Simulation summary

| compound | space group | functional | magnetic moment [μB per atom] |
|---|---|---|---|
| KAlBr4 | No. 52 | DFT-r2SCAN | 0.00 |
| LiBa2Mg2N3 | P63/mmc | DFT-r2SCAN | 0.00 |
| AuI2Br | P41212 | r2SCAN+rVV10 | 0.00 |
| LuTiNbO6 | No. 8 | DFT-r2SCAN | 0.00 |
| Nb2NF7 | No. 46 | r2SCAN+D4 | 0.00 |
| WPoOCl6 | No. 5 | r2SCAN+rVV10 | 0.00 |
| La2PtH4 | I4/mmm | DFT-r2SCAN | 0.00 |
| YCu3Ga2 | No. 65 | DFT-r2SCAN | 0.00 |